Calculated properties

## ordered Rb0.5K0.5IO3 in Pm
GGA-PBEsol results
remark: without LO-TO splitting
highest zone-center phonon frequency: 763 cm⁻¹

## HgSbP in R3m
GGA-PBEsol results
remark: without LO-TO splitting
highest zone-center phonon frequency: 293 cm⁻¹